{"compound": "amorphous aluminum silicon hafnium oxide (Si/(Al+Si+Hf) = 0.32, Hf/(Al+Si+Hf) = 0.07)", "method": "r2SCAN with HSE06's shift", "remark": "a learned potential made the glass", "calculated optical gap E_opt from Tauc extrapolation [eV]": 5.952, "refractive index at a wavelength of 633 nm": 1.639}
{"compound": "amorphous aluminum hafnium silicon niobium oxide (Hf/(Al+Hf+Si+Nb) = 0.24, Si/(Al+Hf+Si+Nb) = 0.16, Nb/(Al+Hf+Si+Nb) = 0.09)", "method": "r2SCAN with HSE06's shift", "remark": "a learned potential made the glass", "calculated optical gap E_opt from Tauc extrapolation [eV]": 4.576, "refractive index at a wavelength of 633 nm": 1.816}
{"compound": "a-Si–Se (37 at.% Si and 63 at.% Se)", "method": "r2SCAN with HSE06's shift", "remark": "a learned potential made the glass; this method failed a lab check: Tauc gap, between like materials", "calculated optical gap E_opt from Tauc extrapolation [eV]": 2.407}
{"compound": "amorphous As48Se52", "method": "r2SCAN with HSE06's shift", "remark": "a learned potential made the glass; this method failed a lab check: Tauc gap, between like materials", "calculated optical gap E_opt from Tauc extrapolation [eV]": 1.396}
{"compound": "a-SiBON (35.6 at.% Si, 6.3 at.% B, 13.4 at.% O and 44.8 at.% N)", "method": "r2SCAN with HSE06's shift", "remark": "a learned potential made the glass", "calculated optical gap E_opt from Tauc extrapolation [eV]": 4.631, "refractive index at a wavelength of 633 nm": 1.918}
{"compound": "amorphous aluminum germanium zirconium oxide (Ge/(Al+Ge+Zr) = 0.28, Zr/(Al+Ge+Zr) = 0.21)", "method": "r2SCAN with HSE06's shift", "remark": "a learned potential made the glass", "calculated optical gap E_opt from Tauc extrapolation [eV]": 5.202, "refractive index at a wavelength of 633 nm": 1.815}
{"compound": "a-Ge–Sb–S (29 at.% Ge, 28 at.% Sb and 43 at.% S)", "method": "r2SCAN with HSE06's shift", "remark": "a learned potential made the glass; this method failed a lab check: Tauc gap, between like materials", "calculated optical gap E_opt from Tauc extrapolation [eV]": 0.710}
{"compound": "a-SiAlON (24.3 at.% Si, 16.2 at.% Al, 32.7 at.% O and 26.8 at.% N)", "method": "r2SCAN with HSE06's shift", "remark": "a learned potential made the glass", "calculated optical gap E_opt from Tauc extrapolation [eV]": 5.192, "refractive index at a wavelength of 633 nm": 1.807}
{"compound": "amorphous Si93Ca7 oxynitride with 51% N", "method": "r2SCAN with HSE06's shift", "remark": "a learned potential made the glass", "calculated optical gap E_opt from Tauc extrapolation [eV]": 5.148, "refractive index at a wavelength of 633 nm": 1.778}
{"compound": "a-As–Se (22 at.% As and 78 at.% Se)", "method": "r2SCAN with HSE06's shift", "remark": "a learned potential made the glass; this method failed a lab check: Tauc gap, between like materials", "calculated optical gap E_opt from Tauc extrapolation [eV]": 1.559}
{"compound": "amorphous As31Sb28Si7Se34", "method": "r2SCAN with HSE06's shift", "remark": "a learned potential made the glass; this method failed a lab check: Tauc gap, between like materials", "calculated optical gap E_opt from Tauc extrapolation [eV]": 0.784}
{"compound": "a-SiBON (29.2 at.% Si, 10.8 at.% B, 31.2 at.% O and 28.8 at.% N)", "method": "r2SCAN with HSE06's shift", "remark": "a learned potential made the glass", "calculated optical gap E_opt from Tauc extrapolation [eV]": 5.447, "refractive index at a wavelength of 633 nm": 1.688}
{"compound": "amorphous aluminum zirconium oxide (Zr/(Al+Zr) = 0.21)", "method": "r2SCAN with HSE06's shift", "remark": "a learned potential made the glass", "calculated optical gap E_opt from Tauc extrapolation [eV]": 5.430, "refractive index at a wavelength of 633 nm": 1.815}
{"compound": "amorphous silicon boron lithium oxide (B/(Si+B+Li) = 0.18, Li/(Si+B+Li) = 0.08)", "method": "r2SCAN with HSE06's shift", "remark": "a learned potential made the glass", "calculated optical gap E_opt from Tauc extrapolation [eV]": 7.798, "refractive index at a wavelength of 633 nm": 1.483}
{"compound": "amorphous Ti57Ge35Ta8 oxide", "method": "r2SCAN with HSE06's shift", "remark": "a learned potential made the glass", "calculated optical gap E_opt from Tauc extrapolation [eV]": 4.337, "refractive index at a wavelength of 633 nm": 2.091}
{"compound": "amorphous silicon lithium titanium aluminum oxide (Li/(Si+Li+Ti+Al) = 0.23, Ti/(Si+Li+Ti+Al) = 0.19, Al/(Si+Li+Ti+Al) = 0.12)", "method": "r2SCAN with HSE06's shift", "remark": "a learned potential made the glass", "calculated optical gap E_opt from Tauc extrapolation [eV]": 4.814, "refractive index at a wavelength of 633 nm": 1.669}
{"compound": "amorphous silicon magnesium phosphorus oxide (Mg/(Si+Mg+P) = 0.2, P/(Si+Mg+P) = 0.06)", "method": "r2SCAN with HSE06's shift", "remark": "a learned potential made the glass", "calculated optical gap E_opt from Tauc extrapolation [eV]": 6.702, "refractive index at a wavelength of 633 nm": 1.499}
{"compound": "amorphous Si73Ba21Y6 oxynitride with 60% N", "method": "r2SCAN with HSE06's shift", "remark": "a learned potential made the glass", "calculated optical gap E_opt from Tauc extrapolation [eV]": 4.416, "refractive index at a wavelength of 633 nm": 1.883}
{"compound": "a-SiAlON (37.9 at.% Si, 3.3 at.% Al, 14.7 at.% O and 44.1 at.% N)", "method": "r2SCAN with HSE06's shift", "remark": "a learned potential made the glass", "calculated optical gap E_opt from Tauc extrapolation [eV]": 4.919, "refractive index at a wavelength of 633 nm": 1.920}
{"compound": "amorphous La56Al44 oxynitride with 30% N", "method": "r2SCAN with HSE06's shift", "remark": "a learned potential made the glass", "calculated optical gap E_opt from Tauc extrapolation [eV]": 3.588, "refractive index at a wavelength of 633 nm": 2.134}
{"compound": "amorphous hafnium aluminum oxide (Al/(Hf+Al) = 0.22)", "method": "r2SCAN with HSE06's shift", "remark": "a learned potential made the glass", "calculated optical gap E_opt from Tauc extrapolation [eV]": 5.493, "refractive index at a wavelength of 633 nm": 2.030}
{"compound": "amorphous Si40Sb22Te38", "method": "r2SCAN with HSE06's shift", "remark": "a learned potential made the glass; this method failed a lab check: Tauc gap, between like materials", "calculated optical gap E_opt from Tauc extrapolation [eV]": 0.744}
{"compound": "amorphous Ge25As22Se53", "method": "r2SCAN with HSE06's shift", "remark": "a learned potential made the glass; this method failed a lab check: Tauc gap, between like materials", "calculated optical gap E_opt from Tauc extrapolation [eV]": 1.403}
{"compound": "amorphous Sn68Zn32 oxide", "method": "r2SCAN with HSE06's shift", "remark": "a learned potential made the glass", "calculated optical gap E_opt from Tauc extrapolation [eV]": 2.157, "refractive index at a wavelength of 633 nm": 2.068}